Simulation summary

| Formula | System | Method | Remark | Result |
|---|---|---|---|---|
| near-interfacial V_O defect with one S atom added, a-Al$_2$O$_3$ on a-InGaZnO$_4$ | in the amorphous Al$_2$O$_3$, 5.1 Å away from interface 1 | HSE06 hybrid DFT | one site in one model; includes a wider rearrangement of the stack; this method missed its lab check | transition level above valence band of amorphous InGaZnO4 (+4/+2) 1.58 eV |
| near-interfacial V_O defect with one N atom added, a-SiO$_2$ on a-InGaZnO$_4$ | in the amorphous InGaZnO$_4$, 6.4 Å away from interface 1 | TASK | one site in one model; a metastable level in HSE06; the glass itself may hold the carrier; includes a wider rearrangement of the stack; an unsure charge correction; the same calculation in HSE06 missed its lab check | transition level above valence band of amorphous InGaZnO4 (+4/+3) 1.65 eV; transition level above valence band of amorphous InGaZnO4 (+3/+2) 0.85 eV |